Formula & Symmetry & System & Method & Remark & Result \\
\hline
Co₅NbNiTa & P4/mmm & Cu-for-Co substitution (next to 8 Co and 4 Nb), site fraction 1/20 & r2SCAN+rVV10 & doubtful: it includes the strain energy of another functional's geometry & ΔE_sub -0.83 eV \\
B₂Ba₂CdO₆ & C2/m & (100) face, film thickness 4.2 Å & mBEEF & - & electron affinity 1.58 eV \\
O₃RhSm & Pnma & - & r2SCAN-L & - & net magnetic moment μ 1.00 Bohr magnetons per atom \\
As₃CuO₈ & C2/m & - & r2SCAN & - & unit-cell parameter a 8.058 Å; b 5.256 Å; c 7.550 Å \\
FeMn₂Ni & I4̄m2 & - & SevenNet-l3i5 (machine-learned potential) & doubtful: it relaxed to a cell whose proportions differ from the given one's by over 8% & elastic stiffness c44 126.8 GPa; Poisson's ratio (Hill) 0.345; polycrystalline longitudinal sound velocity 5.604 km s⁻¹; isotropic aggregate V_S 2.724 km s⁻¹; θ_D^el 406.9 K \\
Ca4Cu2S3O3 & C2 & - & HSE06 & - & calculated E_g 0.84 eV \\
Hf₃PTe₃ & P2₁/m & - & r2SCAN & - & electronic density of states near the Fermi level (within about 0.4 eV) 0.349 states/eV per atom \\
Sn3Ge2 & Imma & - & PET-OMAD-S (machine-learned potential) & - & Hill-averaged shear modulus G_H 20.78 GPa; Hill Young's modulus E_H 54.26 GPa; ω_max(Γ) of the simulation cell 227.1 cm-1; Poisson's ratio (Hill) 0.305; empirical-model Hv 3.138 GPa; polycrystalline longitudinal sound velocity 3.641 km s⁻¹ \\
CuInNi₄ & F4̄3m & neutral In vacancy, 24-atom simulation cell & LDA & not the ground state; doubtful & electronic density of states near the Fermi level (within about 0.4 eV) 1.083 states/eV per atom \\
ordered Ge₀.₁₈₇₅Si₀.₈₁₂₅ & P1 & - & HSE06 & - & calculated widest gap in the density of states around E_F 0.998 eV; calculated energy gap between occupied and unoccupied states 0.998 eV \\
BrCl₂Cs₃ & P3̄m1 & (101̄0) face, film thickness 12.8 Å & PBEsol & - & γ_surf 0.28 J/m² \\
CaZnIn & P31m & neutral In vacancy (next to 6 Ca and 3 Zn), 27-atom cell, from the pure elements & LDA & doubtful: it includes the strain energy of another functional's geometry & defect formation enthalpy ΔH_f 1.30 eV \\
SnTi₂Zn₅ & Pbam & Cd-for-Zn substitution (site 3 of 3), site fraction 1/20 & r2SCAN & - & ΔE_sub 0.50 eV \\
Zn2Si2AsP3 & C2 & - & PBEsol & - & D_calc 3.806 g cm⁻³; average nearest-neighbor distance ⟨d_NN⟩ 2.290 Å; unit-cell parameter a 11.85 Å; b 5.404 Å; c 5.424 Å; conventional unit cell angle β 116.9 degrees \\
Pb3Zn2S5 & C2/m & - & PBEsol & - & isotropic aggregate V_S 1.686 km s⁻¹; θ_D^el 193.1 K \\
Al₈Fe₄Zr & C2/m & neutral Fe on the Al site (14-fold site), 26-atom simulation cell & HISS & - & electronic density of states near the Fermi level (within about 0.4 eV) 0.280 states/eV per atom; spin polarisation near the Fermi level -17.89 %; net spin magnetization integrated over the cell 21.5 μB; max. atomic spin moment m_s 3.119 μB \\
beta-GaSe & P63/mmc & Ru substituting for Ga, 1 in 16 & r2SCAN+D3(BJ)-ATM & - & net spin magnetization integrated over the cell 1 μB; max. atomic spin moment m_s 0.652 μB \\
Al₃CoSn₂Zr₃ & P6̄2m & (101̄0) face, film thickness 12.1 Å & PBEsol & - & net magnetic moment μ 0.00 Bohr magnetons per atom \\
Ag₃Al₂Cu & P3m1 & Zn-for-Al substitution (site 2 of 2), site fraction 1/8 & HSE12s & - & electronic density of states near the Fermi level (within about 0.4 eV) 0.229 states/eV per atom \\
Cl₆LiTiTl₂ & - & thin (101̄0)-oriented layer, approximately 12 Å thick, indexed in the ordered unit cell, with Br on the outermost Cl sites & HSE06 & - & net magnetic moment μ 0.10 Bohr magnetons per atom \\
HfTaGaC & P-3m1 & - & r2SCAN+SOC & doubtful: it includes the strain energy of another functional's geometry & ΔH_f -0.73 eV/atom \\
ScZn₆Zr₂ & - & thin (101̄0)-oriented layer, ~13 Å thick ({11-20} of the parent hexagonal lattice), outermost Zn replaced by Mg & BEEF-vdW & - & electronic density of states near the Fermi level (within about 0.2 eV) 0.888 states/eV per atom \\
Sn2Zr3Se8 & C2/m & Ge substituting for Sn, 1 in 4 & r2SCAN0 & - & calculated widest gap in the density of states around E_F 2.074 eV; calculated energy gap between occupied and unoccupied states 2.074 eV \\
TaMo2CN2 & P-6m2 & neutral Ta vacancy, 24-atom cell & r2SCAN+SOC & - & electronic density of states near the Fermi level (within about 0.4 eV) 0.295 states/eV per atom \\